Calculated properties

| compound | space group | theory | bandwidth of the frontier d states [eV] | maximum hopping amplitude t_max of the frontier d bands [eV] | dimension of the network formed by the dominant hoppings t_ij | frontier d-level spread [eV] |
|---|---|---|---|---|---|---|
| Cu(OH)F | #14 | DFT-PBEsol | 0.97 | 0.134 | 2 | 0.00 |
| Cu(OH)Cl | P21/c | DFT-PBEsol | 1.36 | 0.196 | 2 | 0.49 |